Relaxed structures from a DFT study of a Si vacancy near the interface of HfSiO4 on Si(001)

They can include metastable forms and reference structures, such as a clean host or a free molecule. Learned potentials proposed many of the starting structures, and made any amorphous part.

A periodic cell (H8Hf38O176Si245, charge +2), relaxed in HSE06:
467
Lattice="10.8885 10.8885 0 -10.8885 10.8885 0 -1.2979 0.0441 32.6726" pbc="T T T"
O 1.209 3.938 0.097
O 3.617 6.829 0.1
O 1.213 14.823 0.106
O 3.619 17.71 0.111
O -1.622 12.323 0.168
O 9.264 12.322 0.164
Si 4.84 5.776 0.442
Si 0.26 5.226 0.473
Si -5.246 10.247 0.461
Si 5.64 10.252 0.462
Si 0.262 16.11 0.479
Si 4.843 16.659 0.45
Si -3.444 8.659 0.642
Si 7.443 8.665 0.641
Si -2.768 13.394 0.632
Si 8.123 13.395 0.64
Si 2.562 7.932 0.728
Si -0.522 11.239 0.714
Si 10.364 11.242 0.718
Si 2.566 18.813 0.737
Si 2.29 2.887 0.76
Si 2.296 13.772 0.766
Si -1.545 4.184 1.743
Si -1.549 15.072 1.739
Si -4.419 6.875 1.801
Si 6.468 6.879 1.797
Si -4.384 12.13 1.768
Si 6.507 12.131 1.773
Si 3.862 4.153 1.905
Si -7.027 9.527 1.865
Si 3.861 9.528 1.865
Si -1.687 9.576 1.898
Si 9.2 9.579 1.901
Si 3.866 15.038 1.914
Si 1.059 1.419 2.064
Si 1.123 6.729 2.067
Si 1.063 12.302 2.066
Si 1.122 17.615 2.073
Si -2.979 5.494 3.099
Si -2.98 16.388 3.095
Si -0.31 8.178 3.229
Si -8.398 10.887 3.238
Si 2.497 10.887 3.247
Si -5.674 13.577 3.152
Si 5.22 13.576 3.16
Si -0.31 19.07 3.229
Si -0.291 2.855 3.301
Si -5.742 8.152 3.287
Si 5.147 8.154 3.287
Si -3.015 10.923 3.288
Si 7.875 10.925 3.293
Si -0.292 13.743 3.296
Si 2.528 5.431 3.388
Si 2.531 16.32 3.391
Si -4.301 14.977 4.492
Si 6.591 14.975 4.503
Si -1.673 6.819 4.569
Si -4.366 9.534 4.62
Si 1.106 9.523 4.572
Si 6.523 9.538 4.623
Si -7.056 12.277 4.575
Si -1.641 12.319 4.602
Si 3.843 12.277 4.587
Si 9.248 12.32 4.61
Si -1.672 17.714 4.569
Si 1.105 20.416 4.573
Si 1.105 4.108 4.688
Si 3.845 6.829 4.697
Si 1.105 14.996 4.686
Si 3.847 17.717 4.702
Si -0.247 0.036 5.919
Si -5.643 5.428 5.942
Si -0.248 10.924 5.911
Si -5.643 16.32 5.935
Si -2.982 2.774 5.965
Si -0.287 5.492 5.964
Si -3 8.17 5.962
Si 2.448 8.197 5.989
Si 7.895 8.181 5.965
Si -5.718 10.916 5.957
Si 5.187 10.92 5.974
Si -8.418 13.601 5.978
Si 2.474 13.606 5.979
Si -2.986 13.665 5.951
Si -0.281 16.391 5.96
Si 2.448 19.09 5.988
Si -1.616 4.115 7.338
Si -4.329 6.797 7.339
Si 1.079 6.835 7.321
Si -7.07 9.562 7.337
Si -1.605 9.551 7.265
Si 3.813 9.569 7.333
Si -9.783 12.246 7.332
Si 1.109 12.243 7.321
Si -4.341 12.282 7.289
Si 6.568 12.282 7.32
Si -7.038 14.986 7.286
Si -1.617 15.009 7.319
Si 3.851 14.986 7.296
Si -4.331 17.696 7.33
Si 1.084 17.734 7.326
Si -1.604 20.447 7.284
Si 2.473 5.46 8.634
Si -2.973 10.901 8.62
Si -5.688 13.64 8.649
Si 2.477 16.363 8.639
Si -0.248 2.736 8.688
Si -2.969 5.456 8.715
Si -5.708 8.174 8.679
Si -0.266 8.208 8.66
Si 5.189 8.194 8.669
Si -8.428 10.905 8.71
Si 2.458 10.908 8.712
Si 7.952 10.914 8.67
Si -0.244 13.637 8.661
Si 5.197 13.634 8.661
Si -2.958 16.363 8.694
Si -0.258 19.106 8.674
Si -4.353 4.085 10.047
Si 1.143 4.101 10.021
Si -7.079 6.819 10.044
Si 3.79 6.842 10.006
Si -1.607 6.854 10.028
Si -4.305 9.536 10.007
Si 1.087 9.532 10.047
Si 6.572 9.56 10.018
Si -1.62 12.247 9.984
Si -7.029 12.289 10.009
Si 3.85 12.288 10.021
Si -4.343 14.993 10.022
Si 1.14 14.999 10.004
Si -1.605 17.746 10.034
Si -1.583 1.367 10.077
Si -9.783 9.535 10.068
Si -0.221 5.489 11.342
Si -5.672 10.914 11.337
Si -2.965 13.622 11.345
Si -5.683 16.414 11.34
Si -0.214 16.383 11.344
Si -3.017 2.694 11.4
Si -5.716 5.457 11.397
Si -8.432 8.175 11.433
Si -2.976 8.178 11.413
Si 2.451 8.178 11.416
Si -0.292 10.894 11.371
Si 5.212 10.929 11.371
Si -8.349 13.647 11.386
Si 2.521 13.665 11.372
Si -2.962 19.1 11.399
Si -11.076 10.908 11.464
Si -1.628 4.126 12.608
Si 1.13 12.268 12.616
Si -1.596 15.005 12.633
Si -6.977 9.539 12.708
Si 3.855 9.569 12.703
Si -4.298 12.202 12.749
Si -7.028 15.065 12.749
Si -4.367 17.754 12.74
Si -4.351 6.799 12.75
Si 1.091 6.809 12.793
Si -1.635 9.547 12.785
Si 6.511 12.246 12.835
Si -9.599 12.252 12.789
Si 3.859 14.999 12.811
Si 1.104 17.684 12.806
Si -1.623 20.457 12.789
Si -0.234 2.758 13.856
Si -0.204 13.644 13.913
Si -5.352 13.924 13.903
Si -2.99 5.389 14.04
Si 2.47 10.939 13.994
Si -3.005 16.305 13.977
Si -5.685 8.195 14.12
Si -0.295 8.166 14.15
Si 5.192 8.264 14.128
Si -0.328 19.029 14.123
Si 2.539 5.518 14.169
Si -8.206 10.845 14.198
Si -3.019 10.853 14.203
Si 7.861 10.852 14.196
Si 5.178 13.633 14.238
Si 2.49 16.343 14.182
Si -1.583 1.472 15.253
Si 1.04 4.102 15.277
Si -1.55 12.325 15.257
Si -1.799 6.85 15.427
Si -9.725 9.491 15.35
Si 1.173 9.559 15.365
Si 1.076 14.924 15.404
Si -1.795 17.697 15.431
Si -7.036 6.851 15.53
Si 3.878 6.906 15.541
O -7.204 11.452 15.465
Si 3.687 12.281 15.501
Si -4.258 4.079 15.566
Si -4.426 9.535 15.645
Si -4.227 14.986 15.61
Si 6.535 9.502 15.684
Si -10.824 11.225 16.417
Si -0.491 5.321 16.579
Si -6.221 10.773 16.631
Si -0.116 11.064 16.563
Si -0.477 16.181 16.576
Si 1.326 2.297 16.729
Si -5.253 5.884 16.695
Si -5.256 16.79 16.691
Si -2.517 2.963 16.802
Si -8.214 8.461 16.828
Si 2.733 8.545 16.826
Si 4.897 10.794 16.829
Si -2.473 13.824 16.782
Si -3.588 7.591 16.878
Si 2.014 13.323 16.878
Si -3.552 18.446 16.882
O -1.461 4.165 17.216
O -1.487 15.06 17.228
O 0.907 12.142 17.304
O -7.13 9.626 17.433
O 3.845 9.646 17.505
H -0.895 10.322 17.582
O 0.347 6.143 17.681
O 0.302 17.082 17.669
H -11.24 10.845 17.781
O -5.905 11.825 17.855
O -2.652 2.055 18.114
H -5.624 5.521 18.084
O 5.351 11.695 18.124
O -2.707 12.924 18.076
H -5.619 16.367 18.065
O 1.674 2.544 18.24
O -8.852 8.198 18.302
O 2.056 8.209 18.267
O 2.337 13.854 18.365
O -3.273 7.566 18.479
O -3.259 18.43 18.487
Hf 0.577 7.17 19.312
Hf 0.543 18.048 19.328
Si -6.249 11.91 19.455
O -7.863 11.543 19.623
O 3.136 11.541 19.62
Si 4.767 11.893 19.616
O -0.985 8.56 19.76
O -0.343 11.336 19.818
O -1.011 19.463 19.78
O -0.355 0.46 19.907
Hf -7.737 9.425 19.935
Hf 3.184 9.435 19.941
Hf -2.076 12.605 19.95
Hf -2.117 1.746 20.012
O -1.107 5.89 20.014
Hf 1.51 13.006 20.012
O -1.109 16.775 20.005
O -6.787 7.739 20.084
O 4.136 7.744 20.069
O -5.879 13.342 20.086
O -3.431 11.287 20.238
Hf -9.513 12.929 20.191
O 5.069 13.345 20.226
O -0.136 14.152 20.153
O -6.567 15.948 20.216
O -0.194 3.262 20.262
O 1.94 6.263 20.319
O 1.25 9.215 20.328
O -5.741 10.566 20.303
O 7.449 11.294 20.326
O 4.314 15.948 20.253
O 1.913 17.132 20.319
Hf -2.674 7.31 20.358
O -9.665 9.213 20.364
O -2.585 14.526 20.42
Hf -2.684 18.184 20.376
O -2.632 3.663 20.468
Si -0.249 9.845 20.495
O 5.164 10.543 20.493
Si -0.275 20.719 20.552
Si 3.512 6.383 20.724
Si -1.202 15.276 20.715
Si 3.48 17.261 20.735
Si -1.25 4.419 20.765
O -8.199 14.085 21.008
Si -6.65 14.511 20.954
Si 4.237 14.522 21.015
O 2.696 14.076 21.102
O -3.336 9.014 21.226
O 7.563 8.995 21.281
Si -4.329 10.383 21.363
Si 6.581 10.363 21.471
O -3.857 6.253 21.656
O -3.871 17.121 21.651
O 1.365 11.845 21.889
O -9.56 11.841 21.988
O -1.605 1.649 22.147
O -7.763 9.788 22.063
O 3.14 9.771 22.068
O -0.642 9.91 22.05
O -1.608 12.533 22.081
O -0.658 20.784 22.109
O -1.016 4.77 22.33
O -7.314 6.59 22.31
O 3.625 6.582 22.299
O -1.639 7.401 22.343
O -0.968 15.617 22.287
O -1.625 18.243 22.335
O -5.988 14.734 22.443
O -5.22 9.264 22.519
O 4.896 14.779 22.502
O 5.708 9.244 22.621
O -4.039 11.472 22.585
Si 2.636 11.196 22.733
O 6.878 11.455 22.681
Si -8.259 11.179 22.786
O 3.802 12.249 22.945
O -7.115 12.257 22.936
Si -2.92 12.542 23.096
Si -1.279 6.09 23.239
Hf -3.591 8.047 23.164
Si 7.976 12.553 23.168
Si -1.253 16.922 23.213
Hf -3.564 18.891 23.209
Hf -4.353 5.058 23.347
Hf -6.792 8.197 23.331
Hf -0.222 11.276 23.316
Hf -4.355 15.921 23.32
O -3.58 3.115 23.395
Hf 4.112 8.185 23.353
Hf -11.131 11.253 23.394
O -3.584 13.988 23.355
O -5.187 6.997 23.874
O 5.718 6.961 23.901
O -8.826 7.989 24.048
O 2.069 7.986 24.029
O -2.665 16.789 24.042
O -2.685 5.963 24.072
O 1.807 10.903 24.103
O 0.006 6.221 24.176
O -9.075 10.878 24.158
Hf -6.328 13.582 24.197
Hf 4.563 13.583 24.211
O 0.022 17.076 24.161
O -2.035 11.863 24.32
O 8.86 11.87 24.392
O -3.101 9.165 24.642
O 7.823 9.123 24.679
Si 1.313 6.823 24.887
O -0.276 10.023 24.944
Si 1.316 17.693 24.886
O -5.24 12.195 25.007
O 5.677 12.22 25.03
O -0.282 20.895 25.003
O -5.288 15.275 25.142
O -5.282 4.41 25.165
O 2.395 5.656 25.211
O -6.932 9.206 25.17
O 3.943 9.204 25.186
O 2.41 16.537 25.209
O -7.89 14.013 25.319
O 3.008 14.006 25.342
Hf 1.719 9.435 25.734
Hf -9.165 9.404 25.779
Hf -2.064 10.315 25.799
Hf 8.811 10.297 25.852
Si 2.505 4.386 26.209
O 0.938 7.684 26.201
Si 2.513 15.275 26.218
O 0.931 18.537 26.209
Si -5.002 11.99 26.57
Si 5.887 12 26.594
Si -6.379 9.273 26.696
Si 4.495 9.286 26.714
O 1.057 4.256 26.941
O -3.47 11.567 26.913
O 1.06 15.154 26.942
O -1.095 1.149 26.986
O 7.406 11.547 26.957
O -1.087 12.055 26.951
O -5.263 8.168 27.076
O 5.628 8.196 27.095
O -5.852 10.738 27.073
O 5.007 10.76 27.07
Hf -5.191 4.441 27.225
O 1.168 10.639 27.203
Hf -5.196 15.32 27.211
O -9.738 10.6 27.255
O -5.28 13.393 27.28
O 5.619 13.403 27.308
O -1.94 9.167 27.405
O -7.314 15.503 27.435
O 3.575 15.508 27.45
O -1.945 20.041 27.449
O -7.755 9.11 27.517
O 3.126 9.118 27.538
O -3.275 4.727 27.744
O -3.281 15.612 27.735
Si 0.18 11.666 27.822
Si -10.716 11.649 27.854
O -9.784 12.889 28.406
O 1.106 12.899 28.402
Si -5.115 7.656 28.632
Si 5.765 7.657 28.644
O -5.731 17.037 28.638
O -5.724 6.148 28.652
Hf -2.504 11.986 28.676
Hf 8.378 11.981 28.713
Hf 0.579 4.086 28.785
Hf 0.579 14.98 28.783
O -1.341 3.207 28.889
Si -2.437 8.891 28.908
O -1.341 14.097 28.874
Si -2.257 4.599 28.991
O -3.534 7.689 29.007
Si -2.259 15.487 28.981
O -3.545 18.572 29.038
Si -2.447 19.773 28.952
O -0.934 5.602 29.069
O -7.365 11.731 29.064
O 3.518 11.732 29.076
O -0.939 16.492 29.068
O -11.508 11.196 29.226
O -0.612 11.193 29.186
O -3.059 10.268 29.468
O 7.821 10.264 29.507
O -5.644 14.706 29.544
O 1.601 5.706 29.649
O -6.014 8.57 29.589
O 4.862 8.557 29.609
Si -8.595 12.576 29.576
Si 2.287 12.579 29.579
O 5.243 14.709 29.562
Hf 3.662 5.04 29.708
Hf -7.559 9.789 29.698
Hf 3.323 9.787 29.701
Hf 3.661 15.927 29.715
O 1.599 16.595 29.653
O -1.108 8.503 29.825
O -3.734 12.966 29.778
O 7.153 12.97 29.808
O -9.29 8.776 29.937
O 1.59 8.778 29.935
O -8.498 14.188 29.883
O 2.385 14.191 29.889
O -1.111 19.391 29.858
O -3.175 4.557 30.334
O -3.176 15.439 30.324
Si -4.349 3.412 30.446
Hf 0.16 7.011 30.404
Si -4.348 14.29 30.428
Hf 0.16 17.895 30.412
O -9.311 11.538 30.605
O 1.561 11.543 30.603
Hf 0.167 10.094 30.743
Hf -10.707 10.089 30.761
O 3.967 5.381 31.595
O -7.038 10.264 31.588
O 3.844 10.271 31.592
O 3.967 16.268 31.602
O -0.943 6.093 31.742
O -0.942 16.974 31.746
H -4.313 8.304 31.948
H 6.578 8.31 31.948
O -4.763 14.076 31.967
O 6.125 14.092 31.985
O 0.409 8.418 32.066
O -11.909 10.782 32.093
O -1.032 10.786 32.078
O 0.418 19.298 32.072
H -9.207 13.115 32.333
H 1.688 13.115 32.338

A periodic cell (H8Hf38O176Si245, charge +1, net moment 1 μB), relaxed in HSE06:
467
Lattice="10.8885 10.8885 0 -10.8885 10.8885 0 -1.2979 0.0441 32.6726" pbc="T T T"
O 1.212 3.939 0.096
O 3.618 6.828 0.096
O 1.217 14.824 0.104
O 3.622 17.712 0.106
O -1.618 12.324 0.167
O 9.27 12.323 0.162
Si 4.842 5.776 0.443
Si 4.846 16.661 0.45
Si 0.262 5.226 0.476
Si -5.244 10.248 0.46
Si 5.643 10.252 0.461
Si 0.265 16.109 0.481
Si -3.441 8.661 0.644
Si 7.446 8.665 0.643
Si -2.764 13.394 0.634
Si 8.128 13.395 0.641
Si 2.565 7.931 0.729
Si -0.519 11.24 0.715
Si 10.368 11.242 0.719
Si 2.569 18.814 0.737
Si 2.293 2.889 0.762
Si 2.299 13.773 0.769
Si -1.542 4.184 1.745
Si -1.546 15.073 1.741
Si -4.416 6.876 1.802
Si 6.47 6.879 1.798
Si -4.381 12.131 1.77
Si 6.511 12.131 1.773
Si 3.865 4.154 1.908
Si -7.024 9.528 1.865
Si 3.864 9.529 1.864
Si -1.683 9.578 1.9
Si 9.203 9.58 1.901
Si 3.869 15.041 1.914
Si 1.063 1.42 2.064
Si 1.126 6.73 2.068
Si 1.066 12.303 2.067
Si 1.126 17.616 2.073
Si -2.975 5.496 3.101
Si -2.977 16.388 3.098
Si -0.306 8.18 3.231
Si -8.394 10.889 3.241
Si 2.501 10.888 3.248
Si -5.671 13.578 3.155
Si 5.224 13.579 3.158
Si -0.306 19.071 3.231
Si -0.287 2.856 3.303
Si -5.739 8.154 3.288
Si 5.149 8.155 3.289
Si -3.012 10.925 3.29
Si 7.878 10.925 3.294
Si -0.288 13.744 3.299
Si 2.531 5.433 3.391
Si 2.534 16.322 3.393
Si -4.298 14.978 4.497
Si 6.594 14.976 4.503
Si -1.669 6.821 4.572
Si -4.363 9.537 4.623
Si 1.11 9.525 4.575
Si 6.527 9.538 4.625
Si -7.052 12.278 4.58
Si -1.639 12.321 4.607
Si 3.848 12.281 4.585
Si 9.251 12.32 4.612
Si -1.668 17.715 4.571
Si 1.109 20.418 4.575
Si 1.109 4.108 4.691
Si 3.849 6.83 4.701
Si 1.109 14.999 4.688
Si 3.85 17.719 4.704
Si -0.243 0.038 5.923
Si -5.64 5.43 5.943
Si -0.244 10.926 5.914
Si -5.64 16.321 5.942
Si -2.979 2.776 5.966
Si -0.282 5.494 5.968
Si -8.436 8.204 5.991
Si -2.995 8.173 5.966
Si 2.452 8.199 5.993
Si 7.897 8.18 5.969
Si -5.714 10.918 5.963
Si 5.189 10.924 5.973
Si -8.413 13.603 5.984
Si 2.48 13.607 5.978
Si -2.983 13.667 5.958
Si -0.279 16.392 5.964
Si -1.613 4.117 7.34
Si -4.326 6.8 7.341
Si 1.085 6.836 7.327
Si -7.068 9.565 7.342
Si -1.604 9.556 7.271
Si 3.818 9.573 7.333
Si -9.779 12.247 7.337
Si 1.114 12.248 7.322
Si -4.34 12.285 7.298
Si 6.572 12.283 7.322
Si -7.033 14.986 7.296
Si -1.614 15.013 7.325
Si 3.855 14.988 7.298
Si -4.325 17.696 7.337
Si 1.087 17.736 7.329
Si -1.6 20.448 7.287
Si 2.481 5.464 8.643
Si -2.967 10.907 8.628
Si 2.481 16.365 8.642
Si -0.243 2.741 8.691
Si -2.966 5.459 8.717
Si -5.702 8.179 8.683
Si -0.262 8.21 8.662
Si 5.19 8.199 8.67
Si -8.421 10.911 8.719
Si 2.46 10.91 8.712
Si 7.956 10.915 8.674
Si -5.683 13.642 8.665
Si -0.24 13.635 8.662
Si 5.2 13.636 8.663
Si -2.959 16.359 8.706
Si -0.255 19.107 8.679
Si -4.349 4.087 10.049
Si 1.15 4.1 10.025
Si -7.076 6.823 10.046
Si 3.808 6.843 10.013
Si -1.604 6.857 10.031
Si -4.305 9.544 10.012
Si 1.089 9.535 10.05
Si 6.578 9.559 10.021
Si -7.026 12.29 10.027
Si -1.621 12.263 9.992
Si 3.852 12.289 10.024
Si -4.338 14.993 10.043
Si 1.142 15.002 10.006
Si -1.602 17.747 10.037
Si -1.577 1.369 10.078
Si -9.779 9.537 10.07
Si -0.214 5.493 11.342
Si -0.217 16.377 11.349
Si -3.012 2.695 11.402
Si -5.714 5.459 11.399
Si -8.429 8.177 11.438
Si -2.973 8.184 11.413
Si 2.456 8.179 11.412
Si -5.654 10.925 11.356
Si -0.294 10.898 11.369
Si 5.215 10.927 11.372
Si -2.977 13.603 11.369
Si -8.34 13.664 11.401
Si 2.519 13.665 11.374
Si -5.694 16.404 11.361
Si -2.962 19.096 11.406
Si -11.07 10.911 11.469
Si -1.619 4.127 12.608
Si 1.126 12.269 12.619
Si -1.606 15.011 12.639
Si -4.348 6.803 12.75
Si -6.972 9.545 12.707
Si 3.859 9.566 12.704
Si -4.354 17.741 12.748
Si 1.097 6.814 12.794
Si -1.64 9.558 12.79
Si 6.515 12.245 12.835
Si -9.587 12.252 12.791
Si -4.33 12.251 12.776
Si -6.992 15.047 12.765
Si 3.859 14.999 12.812
Si 1.103 17.685 12.805
Si -1.617 20.457 12.789
Si -0.225 2.757 13.858
Si -0.215 13.642 13.912
Si -2.985 5.39 14.036
Si 2.47 10.937 13.991
Si -2.992 16.309 14.012
Si 2.552 5.513 14.147
Si -5.684 8.197 14.12
Si -0.294 8.174 14.144
Si 5.197 8.256 14.125
Si -5.575 13.74 14.08
Si -0.319 19.034 14.13
Si -8.208 10.834 14.207
Si 7.863 10.85 14.197
Si -3.035 10.87 14.188
Si 5.179 13.63 14.236
Si 2.486 16.34 14.183
Si -1.576 1.469 15.25
Si 1.055 4.105 15.272
Si -1.565 12.332 15.267
Si -1.791 6.85 15.422
Si -9.718 9.485 15.355
Si 1.174 9.563 15.369
Si 1.068 14.92 15.401
Si -1.779 17.712 15.428
Si -7.031 6.846 15.527
Si 3.89 6.892 15.54
O -7.25 11.388 15.52
Si 3.686 12.277 15.5
Si -4.235 14.982 15.538
Si -4.253 4.077 15.56
Si -4.421 9.536 15.642
Si 6.536 9.496 15.682
Si -10.811 11.228 16.41
Si -0.483 5.316 16.571
Si -0.119 11.073 16.561
Si -0.484 16.181 16.573
Si 1.345 2.298 16.715
Si -5.246 5.881 16.69
Si -6.221 10.749 16.653
Si -5.236 16.762 16.68
Si -2.511 2.962 16.794
Si -8.206 8.449 16.834
Si 2.742 8.534 16.816
Si 4.899 10.79 16.825
Si -2.515 13.851 16.768
Si -3.584 7.591 16.871
Si 2.012 13.326 16.873
Si -3.548 18.436 16.874
O -1.46 4.167 17.213
O -1.502 15.07 17.224
O 0.908 12.146 17.317
O -7.116 9.596 17.485
O 3.846 9.644 17.514
H -0.888 10.321 17.582
O 0.347 6.14 17.681
O 0.309 17.056 17.682
H -11.224 10.86 17.778
O -5.901 11.81 17.868
O -2.652 2.06 18.112
H -5.614 5.518 18.081
O 5.351 11.696 18.12
O -2.718 12.943 18.074
H -5.614 16.382 18.063
O 1.683 2.535 18.234
O -8.848 8.173 18.307
O 2.067 8.201 18.265
O 2.342 13.858 18.361
O -3.272 7.562 18.477
O -3.262 18.432 18.487
Hf 0.579 7.17 19.303
Hf 0.541 18.035 19.328
Si -6.247 11.906 19.463
O -7.861 11.541 19.633
O 3.135 11.539 19.617
Si 4.766 11.891 19.611
O -0.986 8.558 19.756
O -0.346 11.339 19.813
O -1.009 19.458 19.78
O -0.357 0.459 19.905
Hf -7.735 9.414 19.902
Hf 3.183 9.429 19.907
Hf -2.083 12.611 19.931
Hf -2.116 1.748 20.004
O -1.107 5.889 20.014
Hf 1.503 13 19.992
O -1.117 16.772 20.008
O -6.791 7.732 20.107
O 4.136 7.742 20.081
O -5.878 13.338 20.094
O -0.142 14.15 20.147
O -3.429 11.285 20.235
Hf -9.511 12.925 20.179
O 5.068 13.342 20.225
O -6.571 15.947 20.219
O -0.194 3.259 20.256
O 1.936 6.264 20.322
O 1.25 9.221 20.313
O -5.739 10.56 20.308
O 7.452 11.295 20.323
O 4.306 15.943 20.258
O 1.904 17.127 20.337
Hf -2.673 7.309 20.351
O -9.659 9.22 20.352
O -2.592 14.524 20.432
Hf -2.686 18.184 20.365
O -2.632 3.662 20.471
Si -0.249 9.847 20.485
O 5.165 10.541 20.486
Si -0.271 20.717 20.546
Si 3.507 6.38 20.727
Si -1.206 15.272 20.716
Si 3.47 17.252 20.749
Si -1.248 4.417 20.762
O -8.203 14.082 21.007
Si -6.654 14.508 20.953
Si 4.228 14.514 21.011
O 2.69 14.065 21.095
O -3.335 9.011 21.223
O 7.564 8.995 21.278
Si -4.327 10.381 21.358
Si 6.581 10.363 21.463
O -3.857 6.25 21.654
O -3.874 17.122 21.651
O 1.361 11.842 21.881
O -0.641 9.906 22.043
O -9.559 11.839 21.983
O -1.603 1.648 22.146
O -7.761 9.782 22.058
O 3.139 9.767 22.057
O -1.607 12.532 22.078
O -0.652 20.78 22.104
O -1.012 4.767 22.327
O -7.319 6.573 22.325
O 3.619 6.574 22.304
O -1.64 7.398 22.345
O -0.963 15.616 22.288
O -1.628 18.242 22.339
O -5.993 14.734 22.444
O -5.216 9.261 22.521
O 4.891 14.772 22.499
O 5.708 9.244 22.617
O -4.038 11.469 22.582
Si 2.633 11.19 22.719
O 6.878 11.454 22.676
Si -8.258 11.172 22.776
O 3.798 12.244 22.942
O -7.115 12.253 22.935
Si -2.92 12.541 23.09
Si -1.28 6.085 23.237
Hf -3.593 8.044 23.16
Si 7.976 12.551 23.162
Si -1.256 16.919 23.212
Hf -3.567 18.89 23.202
Hf -4.356 5.057 23.338
Hf -6.797 8.198 23.32
Hf 4.107 8.188 23.34
Hf -0.223 11.277 23.303
Hf -4.359 15.923 23.313
O -3.582 3.112 23.392
Hf -11.129 11.252 23.384
O -3.592 13.984 23.353
O -5.187 6.993 23.869
O 5.715 6.961 23.895
O -8.831 7.988 24.045
O 2.065 7.985 24.025
O -2.668 16.781 24.041
O -2.686 5.953 24.07
O 1.806 10.898 24.093
O 0.005 6.217 24.175
O -9.075 10.875 24.151
Hf -6.325 13.578 24.191
Hf 4.561 13.577 24.204
O 0.016 17.075 24.167
O -2.037 11.862 24.317
O 8.859 11.868 24.389
O -3.099 9.159 24.642
O 7.823 9.117 24.678
Si 1.311 6.822 24.885
O -0.276 10.024 24.939
Si 1.313 17.692 24.885
O -5.24 12.19 25.007
O 5.675 12.216 25.028
O -0.281 20.895 24.999
O -5.287 15.274 25.143
O -5.283 4.405 25.164
O 2.394 5.658 25.212
O -6.932 9.201 25.165
O 3.941 9.201 25.181
O 2.407 16.538 25.209
O -7.887 14.014 25.315
O 3.007 14.005 25.339
Hf 1.716 9.437 25.724
Hf -9.166 9.404 25.771
Hf -2.064 10.316 25.792
Hf 8.812 10.295 25.843
Si 2.508 4.385 26.206
O 0.935 7.686 26.197
Si 2.514 15.274 26.215
O 0.931 18.538 26.209
Si -5.001 11.986 26.57
Si 5.887 11.996 26.591
Si -6.38 9.268 26.691
Si 4.493 9.281 26.709
O 1.061 4.254 26.94
O -3.469 11.567 26.913
O 1.062 15.153 26.942
O -1.093 1.15 26.983
O 7.407 11.546 26.953
O -1.086 12.057 26.95
O -5.264 8.163 27.071
O 5.625 8.19 27.09
O -5.849 10.732 27.071
O 5.011 10.753 27.068
Hf -5.19 4.436 27.218
O -9.733 10.602 27.25
O 1.174 10.645 27.193
Hf -5.195 15.316 27.206
O -5.281 13.389 27.281
O 5.62 13.398 27.307
O -1.937 9.171 27.402
O -7.311 15.502 27.434
O 3.578 15.506 27.447
O -1.941 20.043 27.446
O -7.754 9.108 27.514
O 3.126 9.116 27.536
O -3.273 4.723 27.739
O -3.279 15.608 27.732
Si -10.714 11.647 27.85
Si 0.183 11.666 27.818
O -9.783 12.888 28.406
O 1.107 12.898 28.402
Si -5.113 7.653 28.628
Si 5.767 7.654 28.639
O -5.727 17.032 28.637
O -5.72 6.144 28.65
Hf -2.501 11.983 28.674
Hf 8.38 11.978 28.708
Hf 0.581 4.085 28.784
Hf 0.581 14.979 28.784
O -1.339 3.205 28.887
Si -2.433 8.89 28.905
O -1.339 14.094 28.873
Si -2.443 19.772 28.947
Si -2.255 4.596 28.987
O -3.531 7.689 29.001
Si -2.258 15.484 28.979
O -3.542 18.571 29.029
O -0.933 5.6 29.067
O -7.364 11.729 29.062
O 3.518 11.731 29.075
O -0.937 16.49 29.066
O -11.505 11.193 29.221
O -0.608 11.188 29.182
O -3.056 10.267 29.467
O 7.823 10.262 29.504
O -5.644 14.701 29.547
O 1.602 5.704 29.648
O -6.011 8.567 29.585
O 4.866 8.554 29.605
Si -8.594 12.574 29.574
Si 2.287 12.578 29.58
O 5.244 14.704 29.563
Hf 3.666 5.037 29.709
Hf -7.556 9.787 29.696
Hf 3.327 9.784 29.698
Hf 3.664 15.925 29.715
O 1.601 16.594 29.652
O -1.105 8.501 29.822
O -3.73 12.964 29.776
O 7.156 12.968 29.804
O -9.287 8.775 29.936
O 1.594 8.779 29.933
O -8.496 14.186 29.882
O 2.387 14.19 29.889
O -1.109 19.388 29.855
O -3.174 4.556 30.33
O -3.175 15.437 30.321
Si -4.347 3.409 30.445
Hf 0.162 7.009 30.405
Si -4.346 14.287 30.428
Hf 0.163 17.894 30.413
O -9.309 11.536 30.604
O 1.56 11.546 30.605
Hf 0.17 10.093 30.743
Hf -10.705 10.088 30.761
O 3.968 5.381 31.595
O -7.033 10.262 31.585
O 3.847 10.269 31.589
O 3.969 16.27 31.6
O -0.942 6.092 31.741
O -0.939 16.973 31.745
H -4.31 8.306 31.949
H 6.579 8.31 31.949
O -4.758 14.074 31.966
O 6.13 14.09 31.983
O 0.412 8.417 32.063
O -11.907 10.782 32.091
O -1.03 10.786 32.076
O 0.419 19.298 32.07
H -9.205 13.119 32.332
H 1.692 13.116 32.34
